Simulation summary

Calculations on an N atom (bonded to 2 C and Si, and to Cu of the surface; one of 2 alike) of intact adsorbed SiMe(NMe2)3 on bare Cu(111) (coverage 1.14 per nm²) with r2SCAN on r2SCAN+rVV10 geometries yield a ground-state q_Bader(N) of -1.46 e.